{"compound": "laitakarite (Bi₄Se₃)", "space_group": "R3̄m, No. 166", "system": "under uniaxial strain of -1.2% in the [112̄0] direction", "method": "GFN1-xTB (tight binding)", "energy relative to the unstrained cell [meV/atom]": 0.639, "uniaxial stress, positive in tension [GPa]": -0.621}
{"compound": "Au3Cd", "space_group": "I4/mmm", "system": "+2% uniaxial strain along [110]", "method": "PBEsol+SOC", "theoretical band gap [eV]": 0.00}
{"compound": "HfFe2O", "space_group": "Cmmm", "system": "spins up-up-down", "method": "HSE06", "theoretical band gap [eV]": 0.00}
{"compound": "HfTi₂Cu₄Si₄", "space_group": "Imm2, No. 44", "method": "CHGNet 0.3.0 (machine-learned potential)", "volume [Å³ per atom]": 14.0}
{"compound": "C₈H₆P₂O₂Te₄", "space_group": "P1̄, No. 2", "system": "pressure: 1.5 GPa", "method": "r2SCAN+D3(BJ)+SOC", "density of states within about 0.4 eV of the Fermi level [states/eV per atom]": 0.099}
{"compound": "HgTa2O6", "space_group": "P42/mnm", "system": "-1.5% biaxial strain in the (001) plane", "method": "r2SCAN", "energy relative to the unstrained cell [meV/atom]": 4.852, "mean in-plane stress, positive in tension [GPa]": -3.805}
{"compound": "Ta₂TiSiC₄", "space_group": "P3m1, No. 156", "method": "HSE06", "lowest optical phonon at the zone centre (negative if imaginary) [cm⁻¹]": 72.77}
{"compound": "Mo₂CoPtAl₈", "space_group": "R3, No. 146", "system": "-3% (101̄0) biaxial strain", "method": "r2SCAN", "theoretical band gap [eV]": 0.00}
{"compound": "Co₄Pt₃Mn₂", "space_group": "C2/m, No. 12", "system": "-3.6% (001) biaxial strain", "method": "optPBE-vdW", "theoretical band gap [eV]": 0.00}
{"compound": "W2Ru7Co", "space_group": "P3m1", "method": "PET-OMat-S (machine-learned potential)", "volume [Å³ per atom]": 14.0}
{"compound": "W₃Si₄", "space_group": "I4/mmm, No. 139", "method": "r2SCAN+SOC", "formation energy [eV per atom]": -0.25}
{"compound": "C₂₀H₂₀F₆O₄PS₁₂", "space_group": "P1̄, No. 2", "system": "pressure: 1 GPa", "method": "rVV10", "density of states within about 0.4 eV of the Fermi level [states/eV per atom]": 0.065}